DFT-PBEsol predicts that a neutral Ru vacancy (site 2 of 3) in TiRu3P2 (space group Pmc21) (24-atom cell, from the pure elements) has an energy of formation of 2.1 eV. mBEEF predicts that a neutral V_Ge center (6-fold site) in Ni6HfGe4 (space group P-6m2, No. 187) (33-atom host supercell, chemical potentials taken from the elemental phases) (remark: doubtful: it includes the strain energy of another functional's geometry) has an energy of formation of 2.4 eV. DFT (LDA) gives a neutral Se_Tl center in LaTlSe2 (space group R-3m, No. 166) (28-atom host supercell, chemical potentials taken from the elemental phases) (remark: doubtful: it includes the strain energy of another functional's geometry) an energy of formation of 3.1 eV. DFT-PBEsol predicts that a neutral Ga vacancy (next to 3 As and 1 P) in InGa3P2As2 (space group P3m1) (32-atom cell, from the pure elements) has an energy of formation of 3.3 eV.